Q: What does DFT-HSE06 give for CaCu8Zn4 [C2/m, No. 12]?
A: The D(E) averaged from about 0.4 eV below to about 0.4 eV above EF is 0.288 states/eV per atom.